Calculated properties

Task: estimate the TPSS result for trigonal ordered RuSi0.5Ge1.5 [#156] (lattice parameters set to Sn2SiGe3 values).
Answer: computed energy band gap 0.0 eV

Task: estimate the r²SCAN result for Sr2Ni2OSe2F2 [I4/mmm] (at 12 GPa) (remark: without LO-TO splitting).
Answer: top zone-centre optical mode 539 1/cm

Task: estimate the SevenNet-l3i5 (machine-learned potential) result for TaVTi4Ga2 [I4/mmm] (-1% biaxial strain in the (001) plane) (remark: doubtful: it relaxed to a cell whose proportions differ from the given one's by over 8%).
Answer: ΔE vs. the undeformed cell 0.335 meV atom⁻¹ and mean in-plane stress σ∥ (positive = tensile) -0.318 GPa

Q: What does HSE06 give for trigonal MgSe3TeZn3 [#156]?
A: The mean atomic volume is 25 Å^3/atom.